DFT results

We ran DFT-PBEsol on a (100)-oriented surface of Zr4Co2In5 in P2/m (treated as non-magnetic) and found that its surface energy γ is 1.2 J/m².

We ran DFT-r2SCAN on Th5Al6 in Cmmm (remark: the magnetic order is undecided) and found that its magnetization M is 0.0 μB per atom.

When a (11-24)-oriented surface of quartz-type BPO4 in P3_121 is calculated with r2SCAN+rVV10, the CBM depth below vacuum (semi-local functional) is 2.59 eV and the semilocal ionization energy is 10.66 eV.

We ran r2SCAN+D4 on a (001)-oriented surface of ZrS3 in P2_1/m and found that its surface energy γ is 0.1 J/m².

We ran r2SCANh on NaGaTe2 in I4/mcm and found that its magnetization M is 0.0 μB per atom.

When ordered Mg0.2Cd0.8Te in I-4 is calculated with G₀W₀@r2SCAN (with r2SCAN's spin-orbit coupling added), the minimum vertical band gap from one-shot GW with spin-orbit coupling is 1.99 eV and the theoretical direct QP gap minus fundamental QP gap (G_0W_0, SOC included) is 0.00 eV.

We ran DFT-r2SCAN on a (10-10)-oriented surface of Cu2GaAlO4 in P-3m1 and found that its surface energy γ is 1.0 J/m².

When SiO2 in Ibam (start: r²SCAN) is calculated with GW (G₀W₀@r2SCAN), the theoretical VBM–CBM gap is 9.6 eV. Measurements on SiO2 (quartz, P3121) find a band gap of 9.0 eV (approximate).